Calculated properties

SnNi2Sc2 (201) in P4/mbm, tetragonal, no spin by DFT (r2SCAN) -> work function 3.82 eV
Zr5HfN6 (11-22) in P63/mcm, hexagonal by DFT (r2SCAN) -> work function 3.53 eV
Fe2Al9 in P21/c, (102) surface by DFT (r2SCAN) -> work function 4.28 eV
MoHf2Si2 (211) in P4/mbm, tetragonal by DFT (r2SCAN) -> work function 4.13 eV
Ir2SrP2 (20-21) in P3221, trigonal by DFT (r2SCAN) -> work function 3.82 eV
AlCuNi (130) in Cmcm, orthorhombic, no spin by DFT (r2SCAN) -> work function 4.39 eV
NiTaB2 (210) in Pnma, orthorhombic, no spin by DFT (r2SCAN) -> work function 4.69 eV
Al3NiZr2 (21-31) in R-3m, rhombohedral, no spin by DFT (PBEsol) -> work function 3.88 eV
MnPt2Al4 in R-3m, (11-20) surface by DFT (r2SCAN) -> work function 4.72 eV
LaAl in Cmcm, (100) surface by DFT (r2SCAN) -> work function 2.28 eV
AgTe5 (021) in Cmcm, orthorhombic by r2SCAN+rVV10 -> work function 4.71 eV
CrB-type ScSi (010) by DFT (r2SCAN) -> work function 2.57 eV
WHfO4 (100) in Cmmm, orthorhombic by DFT (r2SCAN) -> work function 4.41 eV
Al2Ca5 (0001) in R-3m, rhombohedral by DFT (r2SCAN) -> work function 2.61 eV
Zr2Co2Zn in Immm, (011) surface by DFT (r2SCAN) -> work function 3.59 eV
In8PtLi2 (001) in P4/mmm, tetragonal by DFT (r2SCAN) -> work function 4.10 eV
tau-AlMn (100) by DFT (r2SCAN) -> work function 4.10 eV
Zr5Ga2N3 (01-12) in R-3m, rhombohedral by DFT (r2SCAN) -> work function 3.35 eV
PdNbTi2 (102) in P4/mmm, tetragonal by DFT (r2SCAN) -> work function 4.23 eV
B2 TiZn in Pm-3m, (110) surface by DFT (r2SCAN) -> work function 4.41 eV
Y3Cu2Ga in P-3m1, (11-20) surface by DFT (r2SCAN) -> work function 3.47 eV
Mo2V2C3 (31-1) in C2/m, monoclinic by DFT (r2SCAN) -> work function 4.21 eV
Al2Rh3Sc (10-13) in P-3m1, trigonal by DFT (r2SCAN) -> work function 4.25 eV
Nb8Ni2O15 (10-2) in C2/c, monoclinic by DFT (r2SCAN) -> work function 3.77 eV